* monoclinic Pd6NiCu (C2/m), neutral Pd-on-Cu antisite (PdCu), calculated in a cell of 32 atoms: PBEsol density of states within about 0.4 eV of the Fermi level 1.473 states/eV per atom, spin polarisation near the Fermi level -26.96 %, net spin moment of the cell 9.12 μB, largest spin moment on one atom 0.907 μB
* Co4Ga3Al (P4/mmm), (110) surface, 6.0 Å film: HSE06 work function 4.7 eV
* RbSb2 (C2/m), (110) surface, 4.0 Å film: HISS (remark: doubtful: the k-mesh, or the interpolation on it, may be too coarse) electron affinity 3.4 eV
* CaLaAl2Si2 (P-3m1): r2SCAN lattice constant a 4.205 Å, lattice constant c 8.907 Å